DFT results

## Hf3Ti2In3 in P63/mcm
DFT (PBEsol) results
elastic constant C33: 176.6 GPa
elastic constant C44: 53.84 GPa
Poisson's ratio (Hill average): 0.302

## monoclinic MgNb₂C in Cm, no. 8
DFT (PBEsol) results
remark: doubtful: it relaxed to a cell whose proportions differ from the given one's by over 8%
elastic constant C33: 206.7 GPa
elastic constant C44: 67.73 GPa
Poisson's ratio (Hill average): 0.262
longitudinal speed of sound in a polycrystal: 6.230 km/s
transverse speed of sound in a polycrystal: 3.538 km/s
elastic Debye temperature: 467.4 K